At the r2SCAN+rVV10 level, CsRb2BiI6 (R3) shows a per-atom electron population of the occupied Bi(6p) states of 2.2, a per-atom electron population of the occupied I(5p) states of 5.5 and an occupied I 5p band center relative to the valence band maximum of -0.70 eV.

According to r2SCAN, Li2TlAlO4 (I-42m) has a per-atom electron population of the occupied O(2p) states of 5.1 and an occupied O 2p band center relative to the valence band maximum of -1.48 eV.